First-principles data

Task: estimate the r2SCAN+D3(BJ) result for orthorhombic SnSSe in Pccm.
Answer: energy difference ΔE with respect to the Ima2 arrangement having 71% dissimilar-atom pairs 0.663 meV/atom